Simulation summary

Crystal & Symmetry & System & Method & Remark & Result \\
\hline
CsNaCd2Sb2 & P-3m1 & (11-20) surface, 7.3 Å film & HSE06 & - & theoretical direct gap E$_g$,dir 0.552 eV \\
Al$_3$BNP$_3$ & Cm, #8 & (010) surface, slab thickness = 5.2 Å & HSE06 & - & surface formation energy 0.8 J m⁻² \\
Ge$_2$I$_6$Sr & C2/m, #12 & nanosheet, 1-layer-thick film & rev-vdW-DF2 & - & cleavage energy 0.2 J m⁻² \\
Pb$_3$Se$_4$Sn & P-1, #2 & neutral tin antisite on the selenium site (SnSe) (next to 5 Pb and 1 Sn), simulation box of 32 atoms & TASK & - & theoretical max. energy gap near E$_F$ 0.277 eV; theoretical electronic gap between occupied and empty levels 0.000 eV \\
BaTiRhP2 & I-4m2 & (100) surface, 3.9 Å film & PBEsol & - & average nearest-neighbour interatomic distance 2.486 angstrom; slab thickness between the outermost nuclei 4.710 angstrom; shortest interatomic distance 2.311 angstrom \\
Sc2Pd2Sn & P4/mbm & - & r2SCAN & - & formation energy -0.9 eV/atom \\
ordered Ga$_{0.75}$Al$_{0.25}$N & P3m1, #156 & carbon-on-nitrogen substitution (CN) (site 8 of 8), with 12.5% carbon & PBEsol0 & doubtful & net μ$_{spin}$ per cell 0.120 μB; maximum spin magnetic moment on a single atom 0.067 μB \\
AlB2-type NbB2 & P6/mmm & Ga substituting for Nb, 12.5% Ga & PBEsol & - & density of states within about 0.4 eV of the Fermi energy 0.370 states/eV per atom \\